(001) surface of Ge-containing Si at −2.3% strain and a relative Sb chemical potential of −0.33 eV
functional: our DFT code (r²SCAN)
excess surface free energy per unit area: 0.691 J/m²
chemical potential at which the surface clears: -1.01 eV
distance from a phase boundary: 0.68 eV
energy of the segregated relative to the unsegregated state: -0.0570 eV

Li4In2O5 (Cmmm)
functional: r²SCAN
volume: 11.0 Å3/atom

NbO6Tc (#146)
functional: r²SCAN+rVV10
ρ: 4.65 g cm⁻³
formation energy with respect to competing phases: 89 meV per atom
E_coh per atom: 5.79 eV per atom

Al8Cr4Er (#139)
functional: r²SCAN
remark: 4f moments left out
magnetic moment per atom: 0.00 μ_B/atom

tungsten monophosphide (#187)
functional: GGA-PBEsol
calculated Eg: 0.00 eV
expt.: WP (B31, Pnma): band gap = 0 eV (a metal, no gap)

silicon (111) surface strained by +3% with phosphorus on two thirds of its sites and CF3 on the rest
functional: VASP (PBE)
surface grafting energy: 0.378 eV per site
ionization potential: 6.01 eV
EA: 5.63 eV

AgScSe2 (P-3m1), (10-12) surface
functional: r²SCAN+rVV10
VBM depth below vacuum: 5.71 eV

Ge3La3Sc2 (#123)
functional: r²SCAN
remark: the magnetic order is undecided
magnetic moment per atom: 0.10 μ_B/atom